Computed values

[rev-vdW-DF2] CH3C(C)CHCCH2* dissociation into CH3C(C)CH* and CH2C* on Ru(0001) (remark: this method missed its lab check): Ea from the adsorbed reactant = 0.68 eV
[optB88-vdW//rev-vdW-DF2] decomposition of surface-bound MoOBr to surface-bound MoBr and oxygen adatom on Mo(110) (remark: the same calculation in rev-vdW-DF2 missed its lab check; further bonds break past the saddle): Ea from the adsorbed reactant = 0.37 eV
[r²SCAN+rVV10//rev-vdW-DF2] CH3NC(CH3)(O)NCH3* → Me-amd* + O* on the Rh(111) surface, Me-amd: N,N'-dimethylacetamidinate (remark: the same calculation in rev-vdW-DF2 missed its lab check; the slab's lower magnetic state isn't used): Ea from the adsorbed reactant = 0.53 eV
[r²SCAN+rVV10//rev-vdW-DF2] elementary step CH3CH(CH3)OH* → CH3CH(CH2)OH* + H* on F-covered Ir(111) with 11.6 preadsorbed F atoms per nm², 1.03 nm² cell (remark: the same calculation in rev-vdW-DF2 missed its lab check on clean surfaces' barriers): Ea from the adsorbed reactant = 0.45 eV, transition-state energy relative to that on the clean surface, both referenced to the gas phase = -1.76 eV